Calculated properties

Compound; Functional; Shortest adsorbate-surface Mo-Mo bond length [Å]
atomic Mo adsorbed on Mo(110); rev-vdW-DF2; 2.39